MACE-MPA-0 (machine-learned potential) predicts that zinc-blende gadolinium monoxide (remark: not the ground state) has a heat of formation of -2.83 eV atom⁻¹. r²SCAN+rVV10 gives orthorhombic SiC (silicon carbide) (Pmma) (remark: doubtful: it includes the strain energy of another functional's geometry) a heat of formation of 0.14 eV atom⁻¹. As measured, SiC (β, cubic, F-43m) has a formation enthalpy of -65.3 kJ/mol (298 K). rev-vdW-DF2 predicts that 3R-molybdenum diselenide (R3m) has a heat of formation of -0.64 eV atom⁻¹. In the lab, MoSe2 (P63/mmc) shows a formation enthalpy of -234.4 kJ/mol (298 K, fluorine combustion calorimetry). rev-vdW-DF2 predicts that a 2D sheet of monoclinic HfTaSe4 (P2/m) (1-layer slab) (remark: doubtful: it includes the strain energy of another functional's geometry) has a heat of formation of -0.95 eV atom⁻¹.